{"compound": "Fe2LaKO6", "space_group": "P4/mmm", "method": "DFT-r2SCAN", "cell parameter a [angstrom]": 3.844, "unit cell dimension c [angstrom]": 7.649}
{"compound": "YZrZn", "space_group": "Cmcm", "method": "DFT-r2SCAN", "cell parameter a [angstrom]": 3.396, "b lattice parameter [angstrom]": 16.02, "unit cell dimension c [angstrom]": 5.008}
{"compound": "Mn2La3Sb3O14", "space_group": "R-3m", "system": "Mn-site Fe (8-fold site), 1 in every 4 substituted", "method": "DFT-r2SCAN", "cell parameter a [angstrom]": 7.564, "unit cell dimension c [angstrom]": 17.74, "average distance from the dopant site to its 2 nearest neighbors [angstrom]": 1.951, "relative change in mean atomic volume [%]": -0.211}
{"compound": "MgZn2O3", "space_group": "I4/mmm", "system": "Al substituting for Zn, 10% Al", "method": "DFT-r2SCAN", "cell parameter a [angstrom]": 3.016, "unit cell dimension c [angstrom]": 12.76, "average distance from the dopant site to its 6 nearest neighbors [angstrom]": 1.960, "relative change in mean atomic volume [%]": 0.859}